First-principles data

Formula	Symmetry	Theory	Bulk elastic modulus [GPa]
Ba12Al2Zn	#87	PBEsol	12